Computed values

[r2SCAN+rVV10] DyBiBr₆ in R3, rhombohedral: heat of formation = -1.5 eV per atom
[r2SCAN meta-GGA] (101̄1)-oriented Ni₃(O₂)₄ surface in R3̄, rhombohedral: surface formation energy = 0.8 J m-2
[r2SCAN+rVV10] zircon-type ScVO₄, neutral O vacancy: vacancy-induced Δμ_tot = 0.00 μ_B
[GGA-PBEsol] BaMg4Ge2 in P42/mnm: net magnetization = 0.0 μB/atom
[HSE06+D3] kesterite Cu2ZnGeS4 in I-4: heat of formation = -0.6 eV per atom
[r2SCAN meta-GGA] Pd48GaP15 in Cm: crystallographic density D_x = 9.97 g/cm^3, E_compound − E_competing phases = 2 meV atom⁻¹, crystal binding energy relative to isolated atoms = 4.42 eV per atom, density of states at the Fermi energy = 0.32 per eV per atom
[r2SCAN+rVV10] HgZn2Te2Se in Cmc21: heat of formation = -0.5 eV per atom
[r2SCAN meta-GGA] (202̄1)-oriented Zr₂TiN surface in P6₃/mmc, hexagonal: surface formation energy = 1.9 J m-2